First-principles data

r²SCAN+rVV10 run on rhombohedral Nb3ZrSe8 (R-3m, #166), (0001) biaxial strain, ε = +1.2% finished: a-axis lattice constant = 7.205 Å, c = 19.17 Å, crystallographic density Dx = 5.792 g cm⁻³, mean nearest-neighbour distance = 2.624 Å, shortest Se nearest-neighbour distance = 2.619 Å, largest Se–ligand distance in the first coordination shell = 2.673 Å
DFT-r2SCAN run on tetragonal Zn2Rh4TiGe (P4/mmm, #123), (001) biaxial strain, ε = -1% finished: a-axis lattice constant = 4.167 Å, crystallographic density Dx = 10.19 g cm⁻³, mean nearest-neighbour distance = 2.586 Å
rVV10 run on tetragonal CSe2 (P42/mnm, #136), at 2 GPa, initial structure P41212 finished: volume = 25.4 Å^3/atom
SOGGA run on tetragonal BeCd3S3Se (P4/mmm, #123) finished: density of states within about 0.2 eV of the Fermi energy = 0.139 states/eV per atom
DFT-PBEsol run on tetragonal NiVZr2Ge2 (P-4m2, #115) finished: volume = 16.1 Å^3/atom
DFT-PBEsol run on monoclinic AlGaCu2S2Se2 (C2, #5) finished: CBM effective mass = 0.13 mₑ
DFT-PBEsol run on orthorhombic Ir6NbTi5 (Immm, #71), in the Ti5NbCo6 lattice finished: θD from the mean sound velocity = 453.6 K
rev-vdW-DF2 run on rhombohedral AlSBr (R3m, #160) finished: volume = 24.6 Å^3/atom
DFT-r2SCAN run on tetragonal Al2GeO2 (I4/mmm, #139) finished: crystallographic density Dx = 3.939 g cm⁻³, mean nearest-neighbour distance = 2.141 Å, a-axis lattice constant = 3.355 Å, c = 11.88 Å, mean Al-site bond distance (CN = 4) = 1.881 Å
CHGNet 0.3.0 (machine-learned potential) run on orthorhombic FeTl2FCl3 (Immm, #71) (remark: not the ground state) finished: compression modulus = 15 GPa
DFT-r2SCAN run on tetragonal AlTlFe (I4mm, #107) finished: density of states within about 0.2 eV of the Fermi energy = 0.428 states/eV per atom, mean carrier speed at the Fermi energy = 5.949 10⁵ m/s, spin polarisation of the electronic states near the Fermi level = -10.27 %, largest on-site spin moment = 2.514 μ_B
DFT-PBEsol run on tetragonal AgPt2Cr (P4/mmm, #123) finished: polycrystalline transverse sound velocity = 2.422 km s⁻¹, θD from the mean sound velocity = 329.8 K
DFT-HSE06 run on InSb-I, (110) biaxial strain, ε = +1.6% (remark: doubtful: the k-mesh, or the interpolation on it, may be too coarse) finished: E_strain = 6.755 meV per atom, avg. in-plane stress (+ = tension) = 1.741 GPa
DFT-r2SCAN run on trigonal RhBaSO6 (P312, #149), +1.5% shear deformation between [0001] and [11-20] finished: mean nearest-neighbour distance = 1.813 Å, shortest Ba nearest-neighbour distance = 2.629 Å, largest Ba–ligand distance in the first coordination shell = 2.673 Å
DFT-HSE06 run on cubic V3MgN (Pm-3m, #221) finished: computed electronic band gap = 0.00 eV
GFN1-xTB (tight binding) run on monoclinic Ga6PAs5 (C2, #5) finished: volume = 23.7 Å^3/atom